DFT results

crystal  symmetry  method  result
NiAs₂O₆  P3̄1m, no. 162  r2SCAN  volume 9.7 Å³ per atom
K2AcClF4  P4/mmm  PBEsol, fully quasi-harmonic  mean linear thermal expansion at 300 K in the full quasi-harmonic approximation by PBEsol 55.4 10⁻⁶/K